DFT results

BaCd4Al12Se9S12 (Cmm2); a fit to the RPA's screening (on r²SCAN's bands); range-separation parameter μ 1.20 Å⁻¹
spinel CdIn2Se4 (Fd-3m); a fit to the RPA's screening (on r²SCAN's bands); range-separation parameter μ 1.21 Å⁻¹
Y$_{2}$KSbTe$_{2}$ (P$\bar{3}$m1, trigonal); a fit to the RPA's screening (on r²SCAN's bands); range-separation parameter μ 1.17 Å⁻¹
ordered Sc$_{2}$Te$_{0.5}$S$_{2.5}$ (C2, monoclinic); a fit to the RPA's screening (on r²SCAN's bands); range-separation parameter μ 1.27 Å⁻¹
GaBiO$_{3}$ (Cmc2$_{1}$, orthorhombic); a fit to the RPA's screening (on r²SCAN's bands); range-separation parameter μ 1.37 Å⁻¹
In$_{4}$Sc$_{6}$Ag$_{5}$Li$_{5}$O$_{20}$ (C2/m, monoclinic); a fit to the RPA's screening (on r²SCAN's bands); range-separation parameter μ 1.39 Å⁻¹
Ba2LuHfHO5 (Cmcm); a fit to the RPA's screening (on r²SCAN's bands); range-separation parameter μ 1.39 Å⁻¹
MgBa$_{3}$Si$_{2}$O$_{8}$ (P$\bar{3}$m1, trigonal); a fit to the RPA's screening (on r²SCAN's bands); range-separation parameter μ 1.41 Å⁻¹
Li2Ca6Mg3ZrS12 (C2/m); a fit to the RPA's screening (on r²SCAN's bands); range-separation parameter μ 1.28 Å⁻¹
HfNa$_{2}$GeO$_{5}$ (P4/nmm, tetragonal); a fit to the RPA's screening (on r²SCAN's bands); range-separation parameter μ 1.36 Å⁻¹
Nb$_{8}$Ca$_{3}$Sr$_{5}$Si$_{4}$O$_{28}$ (P1, triclinic); a fit to the RPA's screening (on r²SCAN's bands); range-separation parameter μ 1.33 Å⁻¹
Al$_{3}$Be$_{12}$Mg$_{12}$Si$_{22}$P$_{47}$ (P1, triclinic); a fit to the RPA's screening (on r²SCAN's bands); range-separation parameter μ 1.22 Å⁻¹
ScY$_{3}$S$_{6}$ (Ia$\bar{3}$, cubic); a fit to the RPA's screening (on r²SCAN's bands); range-separation parameter μ 1.25 Å⁻¹
Cs4Li4Cu2Ga2Se5S3 (P1); a fit to the RPA's screening (on r²SCAN's bands); range-separation parameter μ 1.20 Å⁻¹
Dy$_{4}$Ca$_{6}$As$_{6}$S$_{3}$ (C2/m, monoclinic); a fit to the RPA's screening (on r²SCAN's bands); range-separation parameter μ 1.19 Å⁻¹
YIn3Se6 (R3); a fit to the RPA's screening (on r²SCAN's bands); range-separation parameter μ 1.21 Å⁻¹